Calculated properties

Task: estimate the DFT-r2SCAN result for a (0001) slab of Nb3 Os1 W1 in R-3m.
Answer: electron work function 3.40 eV

Task: estimate the DFT-r2SCAN result for a (111) slab of B3 Mo1 Ti1 in Cmcm.
Answer: electron work function 4.47 eV

Task: estimate the DFT-r2SCAN result for a (010) slab of N7 Ti6 in Cm.
Answer: electron work function 3.50 eV

Task: estimate the DFT-r2SCAN result for a (100) slab of Al1 Au6 Ta2 in Fmmm.
Answer: electron work function 4.96 eV

Task: estimate the DFT-r2SCAN result for the (01-11) surface of CsSc2SnTe2 in P-3m1.
Answer: electron work function 2.94 eV

Task: estimate the DFT-r2SCAN result for a (001) slab of N3 Sc1 Ti2 in P4/nmm.
Answer: electron work function 2.11 eV

Q: What does DFT-r2SCAN give for a (213) slab of Fe1 Pd2 Sc1 in I4/mmm?
A: The electron work function is 3.65 eV.

Q: What does DFT-r2SCAN give for the (100) surface of NiCd4 in Im-3m (no spin)?
A: The electron work function is 3.77 eV.

Task: estimate the DFT-r2SCAN result for a (0001) slab of Au2 N2 Ta1 Ti2 in P6_3/mmc.
Answer: electron work function 4.29 eV

Task: estimate the DFT-r2SCAN result for a (20-1) slab of Hf6 N3 Zn1 in P2_1/m.
Answer: electron work function 4.16 eV

Task: estimate the DFT-r2SCAN result for a (010) slab of Al3 Co4 Lu1 Y4 in Pmc2_1.
Answer: electron work function 2.78 eV

Q: What does DFT-r2SCAN give for the (110) surface of Pt3In3Ge4 in Im-3m?
A: The electron work function is 4.15 eV.

Task: estimate the DFT-r2SCAN result for a (103) slab of Al4 Mn1 Ni3 in P4/mmm.
Answer: electron work function 4.56 eV

Q: What does DFT-r2SCAN give for a (100) slab of Ca2 O7 Ti4 in I4/mmm?
A: The electron work function is 2.43 eV.

Q: What does DFT-r2SCAN give for a (201) slab of Ge10 Ir4 Y5 in P4/mbm?
A: The electron work function is 4.24 eV.

Q: What does r2SCAN+rVV10 give for the (10-12) surface of Ni8In3GaTaTe8 in P63/mmc (no spin)?
A: The electron work function is 4.71 eV.